Calculated properties

| Crystal | Case | Method | Remark | Binding energy of the P 2p3/2 photoemission line (zero at the Fermi level, calibrated using one measured line) [eV] |
|---|---|---|---|---|
| Ru(0001)-(2×2) with 0.25 ML of O in hcp sites | P atom (bonded to 3 O and C) of intact adsorbed BuPO3H2, coverage 0.57 per nm² | PBEsol ΔSCF on r2SCAN+rVV10 geometries | its lab check passed, but had no case like this | 133.12 |